Calculations on B11 TiAg in P4/nmm (+3% biaxial strain in the (001) plane) with revPBE (remark: doubtful) yield a ⟨v_F⟩ of 3.047 10⁵ m/s and an elastic strain energy of 12.21 meV/atom.